DFT results

r2SCAN-D4//ωB97X-D3(BJ) run on the gas-phase dissociation GaMe2(NiPr2) → GaMe2 + NiPr2 (remark: not checked against measurements) finished: BDE at 0 K = 3.09 eV
r²SCAN run on polar orthorhombic (Pca21) Hf0.5Zr0.5O2 with Gd on 6.25% of the cation sites and F on 3.12% of the anion sites, stress-free, one quasi-random Hf15Zr15Gd2O62F2 cell (remark: not checked against measurements) finished: B_VRH = 206 GPa, Hill shear modulus, GH = 106 GPa